Calculated properties

formula	space group	system	method	enthalpy of formation [eV per atom]	observed
Ti5GeSi2	Cmcm, No. 63	-	r2SCAN	-0.79	-
Pd6Ag5Sb	Immm, No. 71	-	r2SCAN	-0.20	-
Cs4(TeO4)(SeO4)	P3m1	no spin	HSE06	-1.40	-
Tl2Cu2SnTe4	Fmm2, No. 42	-	r2SCAN+rVV10	-0.22	-
Ni2GaGe3	R3m, No. 160	-	r2SCAN	-0.20	-
Sc4NiCuSi6	Fmm2	-	r2SCAN	-0.71	-
alpha-zinc molybdenum oxide	-	-	r2SCAN	-1.98	formation enthalpy -1.9687 eV/atom
skippenite (Bi2TeSe2)	R-3m, No. 166	-	HSE06+D3	-0.34	formation enthalpy -128 kJ/mol
ScSb3Te6	R-3m, No. 166	-	r2SCAN+rVV10	-0.45	-
La16RuPd31B32C16	I-42m, No. 121	-	r2SCAN	-0.58	-
Pd5Ga3	Pbam, No. 55	-	PBEsol	-0.67	-
GeClF3	Cmc21	-	r2SCAN+rVV10	-2.18	-
TiTaN	P4/nmm, No. 129	-	r2SCAN+rVV10	-1.31	-
pyrochlore Tl2Mn2O7	-	-	r2SCAN	-1.47	-
IrAg3	Cmmm, No. 65	-	r2SCAN	0.17	-
Mg2CdTeSe2	P3m1, No. 156	-	r2SCAN+rVV10	-1.05	-